{"formula": "sapphire (Al2O3)", "case": "oxygen self-interstitial (O_i), net spin 0 μB at charge 0 and 1 μB at charge -1", "xc": "DD-r2SCAN + one-dimensional multiphonon theory with HSE06 coupling", "remark": "a lower electronic state was found; one charge is never the lowest (negative U); from an extrapolated curve; other routes probably dominate; such values missed their lab check badly, and real capture can be far faster", "electron capture cross-section σ_n at 300 K via direct multiphonon emission, defect charge q = 0 before capture [cm²]": 3.9e-19}
{"formula": "step AlCl(ad) + H(ad) → HCl(ad) + Al(ad) on the W (110) facet", "xc": "RPBE//rev-vdW-DF2", "remark": "this method puts whole depositions too far uphill", "reaction energy at infinite separation of the adsorbed species [eV]": 2.43}